monoclinic HfO2 (P21/c), C on O's site next to Ta on Hf's site, charge -1, on the O site with 4 Hf at 2.14 to 2.25 Å | r2SCAN | O Bader charge averaged over 2 atoms of the type with the lower signed value among 2 types 2.3 Å from the defect center -1.33 e | O QTAIM charge (single atom, 2.3 Å from the defect centre, higher-valued of 2 site types there) -1.27 e | Q_O (Bader, single atom at r = 2.6 Å from the defect centre) -1.28 e | Q_Hf (Bader, single atom at r = 2.6 Å from the defect centre) 2.53 e | Q_Hf (Bader, single atom at r = 2.7 Å from the defect centre) 2.55 e | Q_O (Bader, single atom at r = 2.7 Å from the defect centre) -1.34 e